Computed values

rVV10 predicts that ScVBr6 (P-31m) (-1% axial strain in the [1-100] direction) has an average DOS within approximately ±0.2 eV of the Fermi level of 0.731 states/eV per atom, a spin polarization near the Fermi level of 100 %, a highest spin magnetic moment among all atomic sites of 1.825 μ_B, an energy relative to the unstrained structure of 0.259 meV/atom and a uniaxial stress (tension positive) of -0.240 GPa.
LDA gives TaTi2VSi4 (Pmm2) (pressurized to 8 GPa) an average DOS within approximately ±0.2 eV of the Fermi level of 0.575 states/eV per atom.
PBEsol gives CSi3 (P-4m2) an average DOS within approximately ±0.2 eV of the Fermi level of 0.150 states/eV per atom and a mean magnitude of the group velocity on the Fermi surface of 4.041 10⁵ m/s.
PBE gives Ti5Se4 (I4/m) (-0.75% biaxial strain in the (001) plane) an average DOS within approximately ±0.2 eV of the Fermi level of 0.730 states/eV per atom, an energy relative to the unstrained structure of 1.036 meV/atom and a mean biaxial stress (tension positive) of -1.333 GPa.